DFT results

At the DFT-HSE06 level, CsSrMn<sub>2</sub>Br<sub>8</sub> [No. 147] shows a largest absolute integrated magnetization in any Mn atomic sphere of 4.29 μB.
At the DFT-HSE06 level, (CH<sub>3</sub>NH<sub>3</sub>)<sub>2</sub>AgRuCl<sub>6</sub> [No. 2] shows a largest absolute integrated magnetization in any Ru atomic sphere of 0.76 μB.
According to DFT-HSE06, RuO(SO4) [C2/c] has a largest absolute integrated magnetization in any Ru atomic sphere of 0.80 μB.
According to DFT-HSE06, FeF<sub>4</sub> [No. 14] has a largest absolute integrated magnetization in any Fe atomic sphere of 3.18 μB.
At the DFT-HSE06 level, SrMn<sub>2</sub>F<sub>6</sub> [No. 12] shows a largest absolute integrated magnetization in any Mn atomic sphere of 4.20 μB.
According to DFT-HSE06, Li4CoF7 [Imm2] has a largest absolute integrated magnetization in any Co atomic sphere of 3.25 μB.
At the DFT-HSE06 level, Na<sub>3</sub>LiNiSeO<sub>6</sub> [No. 5] shows a largest absolute integrated magnetization in any Ni atomic sphere of 1.70 μB.
According to DFT-HSE06, Li<sub>4</sub>MnRhO<sub>6</sub> [No. 5] has a largest absolute integrated magnetization in any Mn atomic sphere of 2.65 μB, a largest absolute integrated magnetization in any Rh atomic sphere of 0.57 μB and a largest absolute integrated magnetization in any O atomic sphere of 0.11 μB.
At the DFT-HSE06 level, LaHgTc2O8 [P-3m1] shows a largest absolute integrated magnetization in any Tc atomic sphere of 0.21 μB.
At the DFT-HSE06 level, Ni<sub>17</sub>O<sub>4</sub>(AsO<sub>6</sub>)<sub>2</sub>(AsO<sub>4</sub>)<sub>4</sub> [No. 10] shows a largest absolute integrated magnetization in any Ni atomic sphere of 1.70 μB.
According to DFT-HSE06, MnIn<sub>2</sub>Br<sub>6</sub>Cl<sub>2</sub> [No. 12] has a largest absolute integrated magnetization in any Mn atomic sphere of 4.51 μB.
According to DFT-HSE06, Li<sub>2</sub>Cu<sub>5</sub>Si<sub>4</sub>O<sub>14</sub> [No. 2] has a largest absolute integrated magnetization in any Cu atomic sphere of 0.77 μB.